Simulation summary

formula, space group, case, functional, remark, formation energy from the elements [eV/atom], experimental value
BAl₃N₂P₂, "P3m1, no. 156", -, vdW-DF-cx, doubtful: it includes the strain energy of another functional's geometry, -0.41, -
LaPtSbO₆, "P312, no. 149", -, TM, -, -1.90, -
Cu₃AlGa₂Te₆, "Cm, no. 8", Cm atomic arrangement with 40% mixed pairs, PET-MAD-S 1.6 (machine-learned potential), -, -0.32, -
MgHg₂Zn₃Se₆, "Pmm2, no. 25", -, WC, doubtful: it includes the strain energy of another functional's geometry, -0.57, -
Cd₃MgS₃Te, "Amm2, no. 38", -, DFT (PBEsol), -, -0.61, -
PbCdSnS₃, "P3m1, no. 156", -, DFT (PBEsol), -, -0.50, -
metacinnabar (HgS), -, -, DFT (r2SCAN), -, -0.19, "formation enthalpy -54.4 kJ/mol, or -0.282 eV/atom (black, 298 K)"
V₃Ru₃Ga₂, "R3m, no. 160", -, r²SCAN+SOC, -, -0.44, -